{"compound": "wurtzite ZnO", "space_group": "P63mc", "system": "Cu on Zn's site next to a vacancy of O, charge +2, spin 1/2, about Cs symmetry, nucleus: Zn with 4 O at 1.96 to 2.02 Å, 3.09 Å from the atom with the most spin, mean of 2 alike", "method": "HSE06", "remark": "the isotropic part lacks core polarization", "principal ⁶⁷Zn hyperfine value (smallest in size) [MHz]": -1.62, "principal ⁶⁷Zn hyperfine value (middle in size) [MHz]": -1.78, "principal ⁶⁷Zn hyperfine value (largest in size) [MHz]": -2.37}
{"compound": "InGaZnO₄", "space_group": "P2/m", "system": "(Hᵢ–V(Zn)) defect complex, Ga and Zn ordered in rows, charge 0, spin 1/2, about C1 symmetry, nucleus: Zn with 4 O at 1.97 to 2.00 Å, 2.0 Å from the atom with the most spin", "method": "HSE06", "remark": "this charge is never the stable one; the isotropic part lacks core polarization", "principal ⁶⁷Zn hyperfine value (smallest in size) [MHz]": -15.1, "principal ⁶⁷Zn hyperfine value (middle in size) [MHz]": -15.3, "principal ⁶⁷Zn hyperfine value (largest in size) [MHz]": -18.0}